Simulation summary

crystal  symmetry  functional  volume per atom [Å³/atom]
CuIn2BiSe2  I-4m2  DFT-r2SCAN  29